{"compound": "LiMgAlH6", "space_group": "P321", "system": "temperature: 360, phases: crystal", "method": "r2SCAN", "mean atomic volume of the crystalline phase from first-principles MD at 360 K [A^3/atom]": 9.05}